DFT results

Formula & Symmetry & Case & Theory & Remark & Result \\
\hline
CoNi4Ag3 & Cmmm & - & N12 & doubtful: the cell and its end members may not have kept one structure & excess enthalpy over a mechanical mixture of Cmmm Ni$_5$Ag$_3$ and Cmmm Co$_5$Ag$_3$ -4.348 meV/atom \\
HgCdSeTe & P2 & Li replacing Hg (Li$_{\mathrm{Hg}}$) (next to 2 Se and 2 Te), on 1 of 6 sublattice sites & PBEsol & - & calculated largest E$_g$ near the Fermi energy 0.244 eV; calculated HOMO-LUMO gap 0.000 eV \\
Ti$_5$HfC$_3$ & C2/m & Mo replacing Hf (Mo$_{\mathrm{Hf}}$), on 1 of 4 sublattice sites & HSEsol & - & average DOS within approximately ±0.4 eV of the Fermi level 0.421 states/eV per atom \\
Ga4BAs3Sb2 & R3m & neutral H interstitial, 40-atom cell & Hartree-Fock & doubtful & net μ$_{spin}$ per cell 1 Bohr magnetons; largest local magnetic moment (spin contribution) 0.261 Bohr magnetons \\
CrCsSe$_2$ & R$\bar{3}$m & - & r²SCAN+rVV10 & - & largest local magnetic moment (spin contribution) 3.160 Bohr magnetons \\
Sn$_4$IrRh$_3$Ba$_2$ & P$\bar{4}$m2 & neutral Ir interstitial (Ir$_{\mathrm{i}}$), 30-atom supercell, referenced to the pure elements & GAM & doubtful: it includes the strain energy of another functional's geometry & defect formation enthalpy ΔH$_f$ 2.3 eV \\
Ga$_2$Zn$_2$MgBa (11$\bar{2}$0) surface & P$\bar{3}$m1 & slab thickness = 4.4 Å & SevenNet-0 (machine-learned potential) & - & specific surface energy 0.6 J/m2 \\
Ti$_3$CrCuTe$_8$ & R3m & - & HSE06 & - & heat of formation -0.7 eV/atom \\